First-principles data

Formula & Symmetry & Case & Theory & Result & expt. \\
\hline
AuCuIn2O4 & C2/m & - & DFT-PBEsol & lattice constant a 12.09 Å; lattice constant b 3.316 Å; lattice constant c 5.715 Å; density 8.129 g/cm³; mean distance to the nearest neighbour 1.992 Å; β of the conventional cell 98.82 ° & - \\
CsCl-type CsI & Pm-3m & at 1.5 GPa & DFT-r2SCAN & lattice constant a 4.469 Å; density 4.834 g/cm³; mean distance to the nearest neighbour 3.870 Å; shortest distance from Cs to its first shell of neighbours 3.870 Å; longest distance from Cs to its first shell of neighbours 3.870 Å; change in volume -9.126 % & CsI (CsCl structure, Pm-3m) at ambient pressure: density 4.525 g/cm³; CsI (CsCl type, Pm-3m) at ambient pressure: a = 4.571 Å \\
F2Ge & Pnma & (001)-plane biaxial strain: +0.75% & PBE+D3(BJ) & lattice constant a 8.497 Å; lattice constant b 5.378 Å; lattice constant c 4.348 Å; density 3.698 g/cm³; mean distance to the nearest neighbour 1.899 Å; shortest distance from Ge to its first shell of neighbours 1.852 Å & unstrained F2Ge (orthorhombic, P212121): density 3.64 g/cm³ (298 K) \\
HfTa & Cmmm & - & DFT-PBE & lattice constant a 3.416 Å; lattice constant b 4.809 Å; lattice constant c 4.862 Å; density 14.95 g/cm³; mean distance to the nearest neighbour 2.949 Å & - \\